| compound | symmetry | case | functional | remark | result |
|---|---|---|---|---|---|
| Rb4CuSi2O7 | P-1 | neutral Rb interstitial, 28-atom cell | DFT (PBEsol) | - | cell spin magnetic moment 1 Bohr magnetons; highest spin moment of any atom 0.544 Bohr magnetons |
| C3 Hf1 Si2 | P3m1, trigonal | aluminum at the silicon position (Al_Si) (site 4 of 4), Al doping level: 6.25% | DFT-LDA | doubtful: the moment doesn't fit the electron count, so bands are partly filled on this k-mesh | cell spin magnetic moment 0.683 Bohr magnetons; highest spin moment of any atom 0.045 Bohr magnetons |
| B-type gadolinium(III) oxide | - | scandium at the gadolinium position (Sc_Gd) (site 1 of 3), Sc doping level: 16.7% | TASK | - | cell spin magnetic moment 35 Bohr magnetons; highest spin moment of any atom 6.744 Bohr magnetons |
| Al2 Ga4 N5 P1 | R3, rhombohedral | carbon at the nitrogen position (C_N) (site 3 of 3), substitution level 1/10 | r2SCAN meta-GGA | doubtful: the moment doesn't fit the electron count, so bands are partly filled on this k-mesh | cell spin magnetic moment 0.747 Bohr magnetons; highest spin moment of any atom 0.171 Bohr magnetons |
| As1 In1 S4 | I-4, tetragonal | cadmium at the indium position (Cd_In), substitution level 1/5 | r2SCAN meta-GGA | doubtful: the moment doesn't fit the electron count, so bands are partly filled on this k-mesh | cell spin magnetic moment 0.702 Bohr magnetons; highest spin moment of any atom 0.062 Bohr magnetons |
| In6PAs5 | R3 | neutral As-on-In antisite (site 4 of 4), 48-atom cell | DFT (PBEsol) | doubtful | cell spin magnetic moment 0.244 Bohr magnetons; highest spin moment of any atom 0.025 Bohr magnetons |
| strontium aluminum niobate | Fm-3m, cubic | molybdenum at the aluminum position (Mo_Al), substitution level 1/4 | r2SCAN+D3(BJ)-ATM | - | cell spin magnetic moment 3 Bohr magnetons; highest spin moment of any atom 1.504 Bohr magnetons |
| Al3 Ga5 S4 Se4 | P3m1, trigonal | antimony at the sulfur position (Sb_S) (site 1 of 4), substitution level 1/12 | r2SCAN+rVV10 | doubtful | cell spin magnetic moment 0.125 Bohr magnetons; highest spin moment of any atom 0.029 Bohr magnetons |
| MgCu2SiS4 | Pmn21 | Ta substituting for Cu, 1 in 8 | DFT-LDA | - | cell spin magnetic moment 1.921 Bohr magnetons; highest spin moment of any atom 0.778 Bohr magnetons |
| Bi2 Mg1 Te4 | - | tin at the bismuth position (Sn_Bi) in a sheet, substitution level 1/8 | r2SCAN+rVV10 | doubtful: the moment doesn't fit the electron count, so bands are partly filled on this k-mesh | cell spin magnetic moment 0.552 Bohr magnetons; highest spin moment of any atom 0.080 Bohr magnetons |
| Fe2 K2 O5 Rb4 | Cm, monoclinic | neutral oxygen vacancy (V_O) (site 2 of 3), simulation box of 26 atoms | SOGGA | - | cell spin magnetic moment 1.999 Bohr magnetons; highest spin moment of any atom 3.244 Bohr magnetons |
| triclinic CuWO4 | P-1 | Te substituting for Cu, 1 in 4 | r2SCAN meta-GGA | not the ground state | cell spin magnetic moment 1 Bohr magnetons; highest spin moment of any atom 0.383 Bohr magnetons |
| Fe1 Nb2 Pt1 Sn2 | Fdd2, orthorhombic | thallium at the tin position (Tl_Sn), substitution level 1/8 | TASK | doubtful | cell spin magnetic moment 1 Bohr magnetons |
| Cr1 La1 O8 P2 | P-3, trigonal | neutral chromium-on-phosphorus antisite (Cr_P), simulation box of 36 atoms | optB88-vdW | - | cell spin magnetic moment 10 Bohr magnetons; highest spin moment of any atom 2.707 Bohr magnetons |
| Ag1 Cl6 Cr1 Rb2 | R-3, rhombohedral | bromine at the chlorine position (Br_Cl), substitution level 1/18 | r2SCAN+rVV10 | - | cell spin magnetic moment 9 Bohr magnetons; highest spin moment of any atom 2.858 Bohr magnetons |
| trigonal elemental selenium | P3121, trigonal | substitutional molybdenum atom (Mo_Se), Mo doping level: 5.56% | r2SCAN meta-GGA | - | cell spin magnetic moment 2.023 Bohr magnetons; highest spin moment of any atom 1.673 Bohr magnetons |